Formula & Space group & Theory & Result \\
\hline
C5H5BrClN & Pca21 & r2SCAN+rVV10 & electric field gradient V$_{zz}$ at N 2.80 ×10²¹ V/m²; quadrupole asymmetry parameter for nitrogen 0.40; magnitude of C$_Q$(N) 1.38 MHz; highest zero-field quadrupole resonance frequency of the N nuclei 1.17 MHz; electric field gradient V$_{zz}$ at Br 81.0 ×10²¹ V/m²; quadrupole asymmetry parameter for bromine 0.13 \\
SrCaLa$_2$Pt & P4/mmm & r2SCAN & electric field gradient V$_{zz}$ at Sr -0.76 ×10²¹ V/m²; quadrupole asymmetry parameter for strontium 0.00; magnitude of C$_Q$(Sr) 5.58 MHz; highest zero-field quadrupole resonance frequency of the Sr nuclei 0.930 MHz; electric field gradient V$_{zz}$ at Ca -6.20 ×10²¹ V/m²; quadrupole asymmetry parameter for calcium 0.00 \\